Calculations on the first intermediate in the aqueous cleavage of the Ge-Si bond of Ge(OSiH3)(SiH3)2-SiH3 (a cluster model of SiGe under its native oxide) by F⁻ (3 further explicit waters, etchant at 1 mol/L, associative path; at this point: adduct) with ωB97M-V/SMD//B3LYP-D4 yield a Wiberg bond order (WBO) of the germanium–silicon bond to the leaving group of 0.97, an IAO partial charge of the central Ge of 0.32 e, an IAO partial charge of the leaving silicon atom of 0.46 e and a Wiberg bond index of the newly formed Ge–F bond of 0.15. With ωB97M-V//ωB97X-D3(BJ), we obtain for the gas-phase dissociation NbCl5(OH2)⁻ → NbCl5⁻ + H2O (remark: not checked against measurements) a ΔE of dissociation at 0 K of 0.52 eV. With ωB97X-D3(BJ), we obtain for gas-phase ligand exchange between SiF4 and Zn(C2H5)2 to form SiF3CH2CH3 and Zn(C2H5)F a new Si–C bond length in the first product of 1.83 Å, a Mayer's bond order for the new silicon-carbon bond in the first-listed product of 1.13, a Hirshfeld charge q(Si) in the first product of 0.58 e, a distance between the newly bonded Zn and F atoms in the second product of 1.76 Å, a second-product Mayer bond order for the newly created Zn–F bond of 0.79 and a Hirshfeld charge on Zn in the second product of 0.56 e. With LAK on r2SCAN geometries, we obtain for an O atom (bonded to 1 In and 3 Zn; 2.86 Å from the defect) at an O vacancy holding one H (charge +1; as H on metal; the missing O was bonded to 4 Zn; nearest metals Zn at 2.0 Å, Zn at 2.1 Å, Zn at 2.2 Å, Zn at 2.6 Å and Zn at 3.6 Å) in amorphous oxide of In and Zn in the atomic ratio 1:5 (remark: such values missed their lab check; a learned potential made the glass; includes a lasting rearrangement of the glass) a nuclear quadrupole coupling constant C_Q of ¹⁷O of -2.15 MHz. With rev-vdW-DF2//r2SCAN+rVV10, we obtain for the reaction OH(surface) + HCl(g) → Cl(surface) + H2O(g) on hydroxyl-terminated monoclinic-phase HfO2(001) carrying 7.6 bridging OH groups per nm², after 5.7 OH groups per nm² were each replaced by one Cl (surface area of 1.05 nm² per cell) (remark: not checked against measurements) a coverage-averaged reaction energy, 0 → this coverage of 0.07 eV and a mean reaction energy between 3.8 nm⁻² and this coverage of 0.20 eV. Calculations on tetragonal (P42/nmc) ZrO2 with uncompensated O vacancies on 3.12% of the O sites (epitaxially constrained to the polar phase's +2% biaxially strained (111) plane, in its own most stable orientation, Zr32O62 cell) with HSE06 on r2SCAN+rVV10 geometries (remark: not checked against measurements) yield a computed band gap (counting any defect levels) of 1.91 eV. With LAK on r2SCAN geometries, we obtain for an O atom (bonded to 1 In, 2 Ga and 1 Zn; 2.76 Å from the defect) at an O vacancy holding one H (charge -1; as H on metal; the missing O was bonded to 1 In, 1 Ga and 2 Zn; nearest metals Zn at 1.7 Å, Ga at 2.0 Å, Zn at 2.3 Å, In at 2.5 Å and Zn at 3.2 Å) in low-density a-InGaZnO4 (ρ = 4.75 g/cm³) (remark: such values missed their lab check; a learned potential made the glass; it may ionize in a larger cell; metals trap two of the electrons, and in HSE06 such forms are almost never as stable as charge +1; the sign means little, as η is near 1) a nuclear quadrupole coupling constant C_Q of ¹⁷O of -2.23 MHz. Calculations on gaseous CoCl2(PMe3)⁺ (triplet, cation of: dichloro(trimethylphosphine)cobalt) with ωB97X-D3(BJ) yield a center-to-ligand d_min(Co–Cl) of 2.066 Å, a largest Co–Cl separation between centre and ligand of 2.077 Å, a R_Co–P of 2.248 Å, a ∠Cl–Co–Cl of 174 °, a smallest Cl–Co–P bond angle of 91 ° and a largest Cl–Co–P bond angle of 95 °. Calculations on substitutional Re on the Si site (Re_Si) in α-quartz silica (No. 154) with r2SCAN with HSE06 band edges (remark: a further charge may be stable) yield a highest stable charge state of 2 e. With optB88-vdW//rev-vdW-DF2, we obtain for CH3I on N/Ti-terminated TiN(100) (remark: the same calculation in rev-vdW-DF2 missed its lab check) an adsorption energy E_ads (negative = bound) of -0.61 eV and an E_f [CH4(g)/HI(g)/H2(g) reference] of 0.02 eV. With a collision-limit estimate on r2SCAN-D4//PBE0-D3(BJ), we obtain for the gas-phase reaction TaCl(NH2)4 → TaCl(NH2)3 + NH2 (remark: not checked against measurements) a log10 of an upper bound on the high-pressure rate constant in s⁻¹ at 200 °C of -19.7, a log10 of an upper bound on the high-pressure rate constant in s⁻¹ at 300 °C of -12.9 and a log10 of an upper bound on the high-pressure rate constant in s⁻¹ at 400 °C of -8.2. With ωB97M-V/SMD//B3LYP-D4 with no outer waters and a literature proton hydration energy, we obtain for the aqueous equilibrium C7H4NO4⁻ ⇌ C7H3NO4²⁻ + H⁺ (ligand, in any protonation state: dipicolinate) (remark: this method missed its lab check; the method's mean absolute error on like measurements is 3.0 log units) an acidity constant pK_a at 25 °C of 8.4 and a standard-state reaction Gibbs free energy (25 °C) of 48.2 kJ mol⁻¹. With LC-ωPBE-D3(BJ)/SMD//B3LYP-D4, we obtain for the aqueous cleavage of the Al-O bond of [Al(OH)3-OSi(OH)3]⁻ (a cluster model of a silicate of Al) by HF with H3O⁺ (pathway with the new ligand coordinating to the metal first, 3 additional explicit waters, preformed etchant complex at 1 mol/L) (remark: this method missed its lab check; in ωB97M-V/SMD it lies below a neighboring minimum, so is no barrier from that side; includes the metal's uptake of water; the metal may hold too few waters; forms with a further bridge, which can be much lower, were left out) a relative Gibbs energy of TS2 (hydrogen transfer, 25 °C, separated reactants as zero) of -46.9 kJ mol⁻¹. Calculations on a Zn atom (bonded to 4 O at 1.95 to 2.15 Å) in amorphous oxide of Ga and Zn in the atomic ratio 1:2 (pristine, quenched model 1) with LAK on r2SCAN geometries (remark: such values missed their lab check; a learned potential made the glass) yield a ⁶⁷Zn NMR quadrupolar coupling parameter C_Q of 23.9 MHz. Calculations on La-doped anatase TiO2 with 2 La substituting for Ti and 1 oxygen vacancy per 24 formula units (stress-free Pmm2 phase, lowest-energy configuration sampled) with HSE06 on r2SCAN+rVV10 geometries (remark: not checked against measurements; the anatase cell is partly reconstructed; its symmetry isn't settled) yield a computed band gap of 3.30 eV. With LC-ωPBE-D3(BJ)/SMD//B3LYP-D4, we obtain for the aqueous cleavage of the Si-N bond of Si(NHSiH3)2(NH2)-NH2 (a cluster model of silicon nitride) by acid hydrolysis with H3O⁺ (3 further explicit waters, etchant at 1 mol/L, associative path) (remark: this method missed its lab check) a complexation free energy at 25 °C (reactant complex minus separated reactants) of -20.1 kJ mol⁻¹, a ΔG for forming the first intermediate, an adduct, from the separate reactants at 25 °C of -17.2 kJ mol⁻¹, a relative Gibbs energy of the adduct INT2 (25 °C, separated reactants as zero) of -7.6 kJ mol⁻¹, a free energy of the third transition state (2 hydrogen transfers) relative to the isolated reactants at 25 °C of -5.9 kJ mol⁻¹, an Int3 adduct free energy vs. free reactants (25 °C) of -59.0 kJ mol⁻¹ and a free energy of the Si–N bond-breaking transition state TS4 relative to the isolated reactants at 25 °C of -43.0 kJ mol⁻¹. With r2SCAN with semicore states, we obtain for a Zn atom (bonded to 4 O at 1.90 to 2.04 Å) in amorphous InGaZnO_x (In/Ga/Zn molar ratio 4/2/3) (pristine, quenched model 6) (remark: such values missed their lab check; a learned potential made the glass) a ⁶⁷Zn NMR quadrupolar coupling parameter C_Q of 19.0 MHz. With r2SCAN+rVV10, we obtain for charge-compensated Sc-doped tetragonal ZrO2 (P42/nmc) with Sc on 6.25% of cation sites and vacancies on 1.56% of O sites (cell and ions relaxed to zero stress, single Zr30Sc2O63 SQS cell) (remark: not checked against measurements) a VRH bulk modulus of 191 GPa and a G_H of 75 GPa. Calculations on wz-AlN:Zn,Zr with 16.7% Zn and 16.7% Zr as percentages of all cation sites (cell and ions relaxed to zero stress, single Al32Zn8Zr8N48 SQS cell) with r2SCAN+rVV10 yield a c-axis longitudinal acoustic velocity with piezoelectric stiffening of 8.42 km s⁻¹. With rev-vdW-DF2, we obtain for Mo(110) with adsorbed Mo(PF2)2(PF3)2 (remark: this method missed its lab check; some starts fell apart, so it may be short-lived) a formation energy relative to Mo(s), HF(g), PH3(g) and H2(g) of -9.93 eV. With HSE06-D3(BJ)//r2SCAN+rVV10, we obtain for the etch step (*N)2SiF2 + H(g) → (*N)SiHF2 + *N• (H• breaking the Si-N back bond, from the Si side; once the site has reacted with 1 HF; the site also has a dative bond to *NH2) on β-Si3N4(0001) with 6.0 NH2 and 6.0 NH per nm² (1.50 nm² cell) (remark: not checked against measurements; other bonds change too) a ΔE_rxn (separated reactants → product, most favourable site found) of 0.39 eV. Calculations on the gas-phase abstraction Ru(Me-amd)2(CO)2 + H → Ru(CH3NC(CH3)NCH2)(Me-amd)(CO)2 + H2 (Me-amd: N,N'-dimethylacetamidinate) with transition-state theory with Eckart tunneling on PBE0-D3(BJ)//ωB97X-D3(BJ) (remark: not checked against measurements) yield a log₁₀ of the second-order rate constant (cm³ molecule⁻¹ s⁻¹) in the infinite-pressure limit at 100 °C of -10.6, a log₁₀ of the second-order rate constant (cm³ molecule⁻¹ s⁻¹) in the infinite-pressure limit at 200 °C of -10.7, a log₁₀ of the second-order rate constant (cm³ molecule⁻¹ s⁻¹) in the infinite-pressure limit at 300 °C of -10.7 and a log₁₀ of the second-order rate constant (cm³ molecule⁻¹ s⁻¹) in the infinite-pressure limit at 400 °C of -10.7. With r2SCAN+rVV10//rev-vdW-DF2, we obtain for surface-bound SiClCH3 on silicon-terminated Mo3Si(110) (remark: the same calculation in rev-vdW-DF2 missed its lab check) a formation energy w.r.t. CH4(g) + SiH4(g) + HCl(g) + H2(g) of -1.58 eV. Calculations on an ordered monolayer of the alcohol C4H10O (R-OH → RO* + H*, R = butyl, H* on a surface anion) on adsorbate-free Cu2O(111) (4.84 × 10¹⁴ molecules/cm², 3 per cell) with rev-vdW-DF2 (remark: this kind of calculation missed its lab check; such changes were mostly too negative; a non-stoichiometric surface may be more stable; not every molecule is bonded to the surface; protons moved, so the layer isn't quite the equation's product; includes a rearrangement of the surface) yield a ΔΦ (vacuum level shift, no band bending) of -1.68 eV. With scalar-relativistic MP2, we obtain for an isolated pair of neutral Rb and Re atoms (lowest electronic state found, relative to the separate atoms) (remark: not checked against measurements) an interatomic potential energy U(r) at r = 0.6 Å of 1704.2 eV, an interatomic potential energy U(r) at r = 0.7 Å of 968.2 eV, an interatomic potential energy U(r) at r = 0.8 Å of 583.2 eV, an interatomic potential energy U(r) at r = 0.9 Å of 361.7 eV and an interatomic potential energy U(r) at r = 1 Å of 227.9 eV. With r2SCAN on HSE06 geometries, we obtain for substitutional Si on the Al site neighboring a vacant O site (Si_Al–Va_O) in corundum (alumina) (q = -2, S = 1/2, approximately C1 symmetry) a total net spin on aluminum atoms of 0.10 electrons, a total net spin on oxygen atoms of 0.30 electrons and a total net spin on silicon atoms of 0.60 electrons. With LC-ωPBE-D3(BJ)/SMD//B3LYP-D4, we obtain for the aqueous cleavage of the Si-O bond of Si(OSiH3)(OH)2-OSiH3 (a cluster model of SiO2) by water (helped by HF) (3 further explicit waters, etchant at 1 mol/L, an alternative to the lowest path found, associative path) (remark: this method missed its lab check) a free energy of activation ΔG_act (25 °C, max. rise from reactants or any prior minimum) of 90.4 kJ mol⁻¹. Calculations on the reaction Rh(acac)(cod)* → Rh(cyclo[CH2CH2CHCHCH2CHCHCH])(acac)* + H* on Rh(111) precovered with 2.5 CH3 per nm² (1.57 nm² cell, acac: acetylacetonate, cod: 1,5-cyclooctadiene) with RPBE//rev-vdW-DF2 (remark: the layer rearranges into a higher form than its reference, and a lower one may exist; the search may have missed a lower arrangement of the layer; the reactant is unbound in this method, so this means little) yield an energy barrier for the surface reaction from the adsorbed initial state of 1.29 eV. With HSE06-D3(BJ)//r2SCAN+rVV10, we obtain for the reaction [C4H11O3P]* + Ru(tmm)(CO)3 → [C4H11O3P]Ru(tmm)(CO)2* + CO (Ru(tmm)(CO)3 = tricarbonyl(trimethylenemethane)ruthenium) at a full inhibitor layer of butylphosphonic acid (bound by BuPO3H2 + OH* → PC4H10O3* + H2O; 4.5 per nm²) on hydroxylated (-111) surface of monoclinic ZrO2, with 4.5 bridging OH groups per nm² (A = 1.33 nm² per cell) (remark: not checked against measurements; an unconfirmed saddle; the reference layer relaxed to a lower form) an E_TS − E(separated reactants) of 1.56 eV and a surface reaction barrier starting from the adsorbed state of 2.15 eV. With r2SCAN+rVV10, we obtain for charge-compensated Co-doped tetragonal HfO2 (P42/nmc) with Co on 6.25% of cation sites and vacancies on 3.12% of O sites (cell and ions relaxed to zero stress, single Hf30Co2O62 SQS cell) (remark: the tetragonal cell is distorted, and is tetragonal only on average) an effective CN of Co of 5.0, an average first-shell bond length of Co of 2.062 Å, an effective CN of Hf of 6.7, an average first-shell bond length of Hf of 2.132 Å, an effective CN of O of 3.4 and an average first-shell bond length of O of 2.130 Å. With DFT-LDA, we obtain for polar orthorhombic HfO2 (space group 29) with cation-site Al at 6.25% and compensating O vacancies on 1.56% of the O sublattice ((001) film with ε_xx = ε_yy = 0% in the film plane, one Hf30Al2O63 SQS supercell, homogeneous reversal, former spacer layers carrying the polarization afterwards and former polar layers acting as spacers) (remark: not checked against measurements) a polarization switching barrier of 49.1 meV per formula unit, an energy offset of the reversed-polarization state from the starting state, without dopant migration of 25.3 meV per formula unit and a switched charge density along c divided by two (P_s) of 47.1 μC/cm². With r2SCAN + transition-state theory with r2SCAN vibrations, we obtain for the Ir adatom on MnP-structured IrSi(011) with Si termination (most stable bulk-truncated termination) (remark: this method missed its lab check on pure metals' adatoms; the perfect crystal would probably distort at 0 K; uses lower magnetic states in which it wasn't relaxed; the crystal distorts easily, so it may depend on the cell) a lg D_defect (D in cm²/s, 300 °C, ⊥ [100]) of -14.8.